(010) KSc4Ru2Te surface [Cmcm]; DFT (PBE); surface energy σ 0.09 J m-2
(0001) CsPt2Au surface [R-3m], another cut; DFT (r2SCAN); surface energy σ 0.67 J m-2
YRh5 [P6/mmm], (11-21) surface; r²SCAN+rVV10; surface energy σ 2.23 J m-2
rock-salt LaO [Fm-3m], (311) surface; DFT (PBE); surface energy σ 0.92 J m-2
(10-11) NiRhBi2 surface [P-3m1], no spin; DFT (r2SCAN); surface energy σ 0.61 J m-2
(100) RaCuN surface [P4_2/mmc]; r²SCAN+rVV10; surface energy σ 0.68 J m-2
(10-11) ordered Cs0.5Li1.5Pt3 surface [P6/m]; DFT (r2SCAN); surface energy σ 0.91 J m-2
(0001) LiZrTe2 surface [P-3m1]; r²SCAN+rVV10; surface energy σ 0.52 J m-2
(110) cubic perovskite AgMgF3 surface [Pm-3m]; DFT (r2SCAN) (remark: may be polar); surface energy σ 1.81 J m-2
(031) La2YIr3Sn3 surface [Amm2]; DFT (PBE); surface energy σ 1.09 J m-2
Hf3Be4H [Imm2], (105) surface; DFT (r2SCAN); surface energy σ 2.18 J m-2
(001) Ba2Pt2Zn surface [Immm]; DFT (PBE); surface energy σ 0.39 J m-2
(112) BaAg2Sn2 surface [I4/mmm]; DFT (PBE); surface energy σ 0.55 J m-2
strontium-intercalated graphite (SrC6), (0001) surface; r²SCAN+rVV10; surface energy σ 0.50 J m-2
(110) LiPd2Pb surface [Fm-3m]; DFT (PBE); surface energy σ 0.66 J m-2
La5P4Se [Immm], (105) surface; r²SCAN+rVV10; surface energy σ 0.82 J m-2